Simulation summary

Task: estimate the transition-state theory on r²SCAN+rVV10 result for bis(ethylcyclopentadienyl)ruthenium adsorbed on a full inhibitor layer of butyltrihydroxysilane (bound by Si(nBu)(OH)3 → SiC4H11O3* + H*; 2.8 per nm²) on model SiOCH: methylated a-SiO₂, 2.8 Si-CH₃ nm⁻², 1.4 OH nm⁻² (1.45 nm² cell, gas at 10 Pa) (remark: not checked against measurements; one patch of a glass that a learned potential made; the slab may have a lower form; with estimated vibrations).
Answer: log10 of the equilibrium fractional coverage by the intact molecule, ignoring reactions (250 °C) -7.6

Q: What does transition-state theory on r²SCAN+rVV10 give for bis(ethylcyclopentadienyl)ruthenium adsorbed on a full inhibitor layer of butanethiol (bound by BuSH → C4H9* + S* + ½ H2; 2.7 per nm²) on bare W(110) slab (1.48 nm² cell, gas at 10 Pa) (remark: not checked against measurements; with estimated vibrations)?
A: The log10 of the equilibrium fractional coverage by the intact molecule, ignoring reactions (250 °C) is -6.3.

Task: estimate the transition-state theory on rev-vdW-DF2//r²SCAN+rVV10 result for thiophene adsorbed on bare Ru(0001) (1.01 nm² cell, gas at 10 Pa) (remark: this method missed its lab check on desorption).
Answer: log10 of the equilibrium fractional coverage by the intact molecule, ignoring reactions (250 °C) 0.0

Task: estimate the transition-state theory on rev-vdW-DF2//r²SCAN+rVV10 result for WCl5 adsorbed on a full inhibitor layer of acetic acid (bound by AcOH + NH2* → C2H3O2* + NH3; 4.3 per nm²) on amorphous Si₃N₄ with surface densities of 4.3 NH₂ and 4.3 NH per nm² (1.16 nm² cell, gas at 10 Pa) (remark: not checked against measurements; one patch of a glass that a learned potential made; the slab has a lower form; with estimated vibrations).
Answer: log10 of the equilibrium fractional coverage by the intact molecule, ignoring reactions (400 °C) -7.4